Calculations on MgCu4P2 (space group P42/mnm) (-2.4% biaxial strain in the (001) plane, other dimensions held) with r2SCAN yield a density of states within about 0.4 eV of the Fermi level of 0.133 states/eV per atom, an energy relative to the unstrained cell of 13.54 meV/atom and a mean in-plane stress, positive in tension of -7.100 GPa.
Calculations on ordered ZnS0.25Te0.75 (space group Amm2) with r2SCAN yield a lowest optical phonon at the zone centre (negative if imaginary) of 45.68 cm⁻¹, a mean lattice thermal conductivity at 300 K of 8.678 W/(m K) and a mean lattice thermal conductivity at 300 K with a single isotope of each element of 8.969 W/(m K).
With PET-MAD-S 1.6 (machine-learned potential), we obtain for Ra2Mg4Se5S (space group C2) a volume of 26.9 Å³/atom.
With MACE-MPA-0 (machine-learned potential), we obtain for CuV7 (space group Im-3m) a lowest optical phonon at the zone centre (negative if imaginary) of 110.0 cm⁻¹.
Calculations on RbTaSI4 (space group C2) with r²SCAN+D3(BJ)+SOC yield a mean electron mass of 1.36 m_e.
With r2SCAN, we obtain for Pd3Sc2Mg (space group P4/mmm) (remark: without LO-TO splitting) a top optical phonon of 280 cm-1.
Calculations on MgHg4S5 (space group R3m) with r2SCAN yield a computed smallest direct gap of 0.225 eV.
Calculations on TaHfScO6 (space group P42nm) ([100] axis strained uniaxially by +3%) with HSE06 yield a computed smallest direct gap of 5.125 eV.
With HISS, we obtain for GaB4As5 (space group Cm) a volume of 15.0 Å³/atom.
Calculations on Zn3BeS3Se (space group R3m) with r2SCAN yield a mean electron mass of 0.26 m_e.
When unstrained TiMgO3 (R-3) is measured, the band gap is 3.7 eV (298 K). Calculations on TiMgO3 (space group C2/m) (constrained to the MgSiO3 lattice) with GW (G0W0@r²SCAN) yield a computed smallest direct gap of 6.460 eV.
With HSE06, we obtain for ZrHf2N (space group Cmmm) (+2.4% strain along [010], no Poisson relaxation) (remark: without LO-TO splitting) a top optical phonon of 619 cm-1.
With LDA (VWN), we obtain for WPtCd (space group P4/nmm) (+1.5% biaxial strain in the (001) plane) a density of states within about 0.2 eV of the Fermi level of 0.503 states/eV per atom.
With PBEsol, we obtain for TaVCo6 (space group Cmmm) a net moment of 0.52 μB/atom.
With rev-vdW-DF2, we obtain for B2AsN (space group P-4m2) (remark: doubtful: the gap is so narrow that the bands may be crossed or inverted) a computed band gap of 0.02 eV.
Calculations on ZnRuBa2O6 (space group Fm-3m) with CHGNet 0.3.0 (machine-learned potential) (remark: not the ground state) yield a lowest optical phonon at the zone centre (negative if imaginary) of 16.00 cm⁻¹.
With PBEsol, we obtain for Ti3ZrHf2N6 (space group C2/m) (at p = 3 GPa) a computed band gap of 0.00 eV.
Calculations on AlB4P5 (space group R3m) with LDA yield a density of states within about 0.2 eV of the Fermi level of 0.087 states/eV per atom.
Calculations on SrLiAuGeS2Se2 (space group P1) with HSE06 (remark: doubtful: the cell and its end members may not have kept one structure) yield an energy of mixing from SrLi2GeS2Se2 and SrAu2GeS2Se2 in the C2 structure of 27.38 meV/atom.
Calculations on BeZn2STe2 (space group P63mc) with HSE06 yield an energy of formation of -0.66 eV/atom.
With r2SCAN, we obtain for In4B2As3Sb3 (space group P3m1) (remark: doubtful) a density of states within about 0.4 eV of the Fermi level of 0.152 states/eV per atom.
Calculations on ordered Mg0.75Hg0.25S (space group P-43m) ((110)-plane biaxial strain: +1%) with DD-r²SCANH+SOC yield a computed smallest direct gap of 3.576 eV.
Calculations on Pb3SnSeTe3 (space group P4/mmm) with PBEsol yield a lowest optical phonon at the zone centre (negative if imaginary) of -27.42 cm⁻¹.
Calculations on Sn3ZrS4Se4 (space group P3m1) with SCAN+rVV10 yield a volume of 24.8 Å³/atom.
With LDA, we obtain for Ga2Au3B (space group Pmm2) a density of states within about 0.2 eV of the Fermi level of 0.309 states/eV per atom.
With CAM-B3LYP, we obtain for BaPb3Ga4O10 (space group P1) a computed band gap of 6.50 eV.
Calculations on PdTi2Mg2 (space group I4/mmm) with HSE06 yield a volume of 18.0 Å³/atom.
Calculations on LaPdGe2Sn (space group I4mm) with r2SCAN yield an energy of formation of -0.66 eV/atom.
Calculations on Cu2Sc2Ba3O5S2 (space group I4/mmm) with r²SCAN+D3(BJ)-ATM yield a lowest optical phonon at the zone centre (negative if imaginary) of 45.80 cm⁻¹, a mean electronic relative permittivity of 5.367, a long-wavelength refractive index (mean over directions) of 2.317 and a birefringence (extraordinary less ordinary index) of -0.111.
With HISS, we obtain for Hg4ZnSSeTe3 (space group Cm) (constrained to the CdHg4SSeTe3 lattice) a computed smallest direct gap of 0.272 eV.
With PET-MAD-S 1.6 (machine-learned potential), we obtain for TiZrZnMgN4 (space group P2/m) an elastic Debye temperature of 704.6 K.
With MACE-MPA-0 (machine-learned potential), we obtain for SnGe7Si4 (space group P1) (remark: without LO-TO splitting) a top optical phonon of 395 cm-1.